wurtzite GaN [P63mc], O on N's site next to interstitial H, charge 0, Cs symmetry | r²SCAN | mean separation of the defect's hydrogen atom from 2 neighbouring gallium atoms 1.703 Å | mean separation of the defect's oxygen atom from 2 neighbouring gallium atoms 1.928 Å | total spin moment m_spin 0 Bohr magnetons
the gas-phase ion-pair formation e⁻ + Cu(acac)(CO) → Cu(CO)⁺ + acac⁻ + e⁻, acac: acetylacetonato | r2SCAN-D4//ωB97X-D3(BJ) (remark: not checked against measurements) | minimum energy thermochemically required for the reaction at 0 K 8.96 eV
alpha-quartz O2Si [P3221, #154], point defect F_O, net magnetization 1 μB (q = 0), 0 μB (q = -1), metastable geometry for q = -1 | HSE06 + one-dimensional multiphonon theory (remark: one charge is never the lowest (negative U); near or past the s-wave limit, so it only shows fast capture; such values missed their lab check badly, and real capture can be far faster) | σ_n(T = 300 K) for direct multiphonon capture of an electron at a defect of charge 0 7.9e-14 cm² | σ_n(T = 150 K) for direct multiphonon capture of an electron at a defect of charge 0 1.1e-13 cm² | σ_n(T = 450 K) for direct multiphonon capture of an electron at a defect of charge 0 6.3e-14 cm² | electron capture coefficient C_n at 300 K by direct multiphonon capture, initial charge state 0 1.3e-06 cm³/s | E_a of the electron capture cross section around 300 K, defect initially in charge state 0 -0.01 eV
cubic BN [F-43m, #216], point defect W_B | DD-RSH-CAM | shortest W–N bond length, q = 0 1.84 Å | W displacement from the ideal lattice site, charge state 0 0.16 Å | shortest W–N bond length, q = -1 1.84 Å | W displacement from the ideal lattice site, charge state -1 0.19 Å
Zn–I bond scission of ZnI* to Zn* + I* over Mo(110) | harmonic transition-state theory on rev-vdW-DF2 (remark: this method missed its lab check on barriers; a bond is so stretched that an adsorbate may be little more than its pieces; the path may rise further; the barrier may be far too high, as the path may not begin at the reactant's lowest pose; the path may not begin at the reactant's pose; only an estimate, as no saddle converged) | log10 of the forward rate constant in s⁻¹ at 200 °C 2.1 | log10 of the forward rate constant in s⁻¹ at 300 °C 3.9 | log10 of the forward rate constant in s⁻¹ at 400 °C 5.1
amorphous WO3 surface bearing 4.1 OH groups per square nanometer, a model of the native oxide on W metal, reaction Ru(tmm)(CO)3 → Ru(tmm)(CO)2* + CO (Ru(tmm)(CO)3 = tricarbonyl(trimethylenemethane)ruthenium) at a full inhibitor layer of butylphosphonic acid (bound by BuPO3H2 + OH* → PC4H10O3* + H2O; 1.4 per nm²), less one molecule per cell,, 1.46 nm² supercell | rev-vdW-DF2//r2SCAN+rVV10 (remark: not checked against measurements; an unconfirmed saddle; one patch of a glass that a learned potential made) | transition-state energy relative to the separated reactants 1.00 eV | reaction barrier from the adsorbed state 1.62 eV | E_TS(inhibited) − E_TS(uninhibited), each at its best site -0.07 eV
amorphous 2:1:1 indium-gallium-zinc oxide, O atom (bonded to 3 In and 1 Ga; 3.30 Å from the defect) at interstitial H (charge -1; as a hydroxyl; nearest metals Ga at 2.5 Å, Ga at 2.6 Å, In at 2.7 Å, In at 2.7 Å and In at 2.8 Å) | LAK on r2SCAN geometries (remark: such values missed their lab check; a learned potential made the glass; metals trap two of the electrons, and in HSE06 such forms are almost never as stable as charge +1; includes a lasting rearrangement of the glass) | ¹⁷O QCC (C_Q) -3.20 MHz
clean (111) surface of iridium, surface Ir atom (bonded to 9 Ir, and to C of the adsorbate; 0.2 Å above the adsorbate-free surface's top heavy atom) beside intact adsorbed CO, adsorption density 0.98 nm⁻² | r2SCAN+rVV10 | d_min(Ir–Ir) 2.74 Å | maximum bond distance r_max(Ir–Ir) 2.84 Å | iridium–carbon bond distance to the adsorbate 1.83 Å
rupture of the Si–N bond of SiF3-NHSiH3 (a molecular model of silicon nitride) by a water molecule aided by the H2PO4⁻ anion under aqueous conditions, associative pathway, 3 additional explicit waters, etchant concentration 1 mol/L | LC-ωPBE-D3(BJ)/SMD//B3LYP-D4 (remark: this method missed its lab check; ωB97M-V's Si-N barriers are far below those from measured etch rates) | Gibbs energy of activation at 25 °C taken as the largest increase from the reactants or any preceding minimum 51.1 kJ/mol | log10 k (Eyring, per bond, k in s⁻¹, 25 °C, 1 M etchant) 3.8
alpha-AlF3, point defect Ti_i | DD-RSH-CAM (remark: a lower state may be missing; less sure for a partly filled d or f shell; a charge may not be stable; the host's gap may be too wide; this method missed its lab check) | (-3/-2) level relative to the valence band maximum 15.38 eV | (-3/-2) level's depth below the conduction band minimum 0.13 eV
gas-phase ion-pair formation e⁻ + Ga(OEt)3 → Ga(OEt)2⁻ + OEt⁺ (rearranged) + e⁻ | ωB97M-V//ωB97X-D3(BJ) (remark: not checked against measurements) | minimum energy thermochemically required for the reaction at 0 K 7.65 eV
amorphous 1:1:2 indium-gallium-zinc oxide, O atom (bonded to 2 In and 1 Zn; 3.03 Å from the defect) at an O vacancy (charge 0; the missing O was bonded to 2 In and 1 Ga; nearest metals In at 2.0 Å, In at 2.4 Å, Ga at 2.6 Å, Zn at 3.1 Å and In at 3.8 Å) | HSE06 on r2SCAN geometries (remark: such values missed their lab check; a learned potential made the glass) | ¹⁷O QCC (C_Q) 6.38 MHz